formula & space group & theory & surface energy [J/m2] \\
\hline
Ta$_{4}$Zn$_{3}$O$_{13}$(0 0 1) & P$\bar{1}$ & r2SCAN meta-GGA & 1.1 \\